Computed values

formula	space group	functional	result
Ba2IrO6 (barium iridium oxide)	Fm-3m	r2SCAN meta-GGA	energy of formation -1.75 eV/atom
Sc-Zr-Rh compound ScZr2Rh5	Pbam	r2SCAN meta-GGA	mean Bader charge (Sc) 1.56 e; mean Bader charge (Zr) 1.68 e; mean Bader charge (Rh) -0.99 e
calcite-type AlBO3	R-3c	GW (G₀W₀@r²SCAN)	calculated least direct gap 9.57 eV; quasiparticle weight at valence top 0.82; quasiparticle weight at conduction bottom 0.86
YRuGe (yttrium ruthenium germanide)	I4/mmm	r2SCAN meta-GGA	field gradient Vzz (Ge) 1.50 ×10²¹ V/m²; field gradient's asymmetry (Ge) 0.00; quadrupole coupling size (Ge) 7.10 MHz; highest NQR line (Ge) 1.18 MHz
BaTi(PO4)2	C2/m	r2SCAN meta-GGA	mean Bader basin volume (Ba) 25.1 Å³; mean Bader basin volume (Ti) 6.7 Å³; mean Bader basin volume (P) 2.8 Å³; mean Bader basin volume (O) 15.8 Å³
TiV3O8 (titanium vanadium oxide)	P1	r²SCAN+U	electron mass (at 12° from a) 2.3 m_e; electron mass (at 7° from b) 4.1 m_e; electron mass (at 7° from the normal to the ab plane) 37 m_e
Ti-Ta-Mo-Rh compound TiTaMoRh	F-43m	r2SCAN meta-GGA	mean Bader charge (Ti) 1.37 e; mean Bader charge (Ta) 0.90 e; mean Bader charge (Mo) -0.68 e; mean Bader charge (Rh) -1.59 e
BaAg3Au2	P6/mmm	r2SCAN meta-GGA	electrons per atom (filled shells, Ba 5p) 6.0; band centre from the Fermi level (filled shells, Ba 5p) -14.02 eV; electrons per atom (filled shells, Ag 4d) 9.9; band centre from the Fermi level (filled shells, Ag 4d) -4.89 eV; electrons per atom (filled shells, Au 5d) 9.8; band centre from the Fermi level (filled shells, Au 5d) -4.47 eV